Simulation summary

GaN (wurtzite), Sr content 4.17% and Ti content 4.17% of cation sites (fully relaxed, one Ga₄₄Sr₂Ti₂N₄₈ SQS, uniform switching through the layered hexagonal (P6_3/mmc) structure) was studied in DFT-LDA (remark: the same calculation in r2SCAN+rVV10 missed its lab check; real films switch at far lower fields), where its homogeneous-switching coercive field from the path's steepest slope, forward equals 38.0 MV/cm and its intrinsic Ec from the steepest slope of the path (backward) equals 38.3 MV/cm.

polar orthorhombic (Pca21) ZrO₂ with La on 3.12% of the cation sites and H on 1.56% of the anion sites (zero stress, one Zr₃₁LaO₆₃H SQS supercell, coherent switching path through the t-phase) was studied in DFT-LDA (remark: the same calculation in r2SCAN+rVV10 missed its lab check; real films switch at far lower fields), where its homogeneous-switching coercive field from the path's steepest slope, forward equals 9.7 MV/cm and its intrinsic Ec from the steepest slope of the path (backward) equals 9.0 MV/cm.

Within DFT (PBEsol), polar orthorhombic (Pca21) ZrO2 with Ti on 12.5% of the cation sites ((001) film at -2% biaxial strain, one quasi-random Zr28Ti4O64 cell, uniform polarization reversal through the tetragonal structure) (remark: the same calculation in r2SCAN+rVV10 missed its lab check; real films switch at far lower fields) is found to have a homogeneous-switching coercive field from the path's steepest slope, forward of 9.3 MV/cm and an intrinsic Ec from the steepest slope of the path (backward) of 14.3 MV/cm.

Hf₀.₇₅Zr₀.₂₅O₂:La (Pca2₁, 6.25% cation-site substitution, 1.56% of O sites vacant for charge balance) (zero pressure, single Hf₂₃Zr₇La₂O₆₃ SQS realization, uniform (no nucleation or domain walls) switching via Pbcm with through-plane O displacement past the cations) was studied in r2SCAN meta-GGA (remark: the same calculation in r2SCAN+rVV10 missed its lab check; real films switch at far lower fields), where its homogeneous-switching coercive field from the path's steepest slope, forward equals 17.9 MV/cm and its intrinsic Ec from the steepest slope of the path (backward) equals 17.5 MV/cm.

Within DFT (PBEsol), polar orthorhombic (Pca21) ZrO2 ((101) film at -2% biaxial strain, uniform polarization reversal with oxygen crossing the cation planes, through Pbcm) (remark: the same calculation in r2SCAN+rVV10 missed its lab check; real films switch at far lower fields) is found to have a homogeneous-switching coercive field from the path's steepest slope, forward of 12.8 MV/cm and an intrinsic Ec from the steepest slope of the path (backward) of 12.7 MV/cm.

wurtzite GaN with Be on 16.7% of the cation sites and Ge on 16.7% of the cation sites (stress-free, one quasi-random Ga32Be8Ge8N48 cell, uniform polarization reversal through the layered hexagonal structure) was studied in r2SCAN meta-GGA (remark: the same calculation in r2SCAN+rVV10 missed its lab check; real films switch at far lower fields), where its homogeneous-switching coercive field from the path's steepest slope, forward equals 38.5 MV/cm and its intrinsic Ec from the steepest slope of the path (backward) equals 39.1 MV/cm.

Within r2SCAN meta-GGA, ZrO₂ (polar orthorhombic, No. 29) doped with Al and Ta on 6.25% and 6.25% of the cation sites respectively (-2% biaxially strained (001) film, disorder represented by a single Zr₂₈Al₂Ta₂O₆₄ SQS, concerted polarization flip along the tetragonal pathway) (remark: the same calculation in r2SCAN+rVV10 missed its lab check; real films switch at far lower fields) is found to have a homogeneous-switching coercive field from the path's steepest slope, forward of 8.5 MV/cm and an intrinsic Ec from the steepest slope of the path (backward) of 10.4 MV/cm.

ZrO₂:Ga (Pca2₁, 6.25% cation-site substitution, 1.56% of O sites vacant for charge balance) (-2% biaxially strained (001) film, disorder represented by a single Zr₃₀Ga₂O₆₃ SQS, concerted polarization flip along the tetragonal pathway) was studied in r2SCAN+rVV10 (remark: this method missed its lab check; real films switch at far lower fields), where its homogeneous-switching coercive field from the path's steepest slope, forward equals 11.6 MV/cm and its intrinsic Ec from the steepest slope of the path (backward) equals 7.4 MV/cm.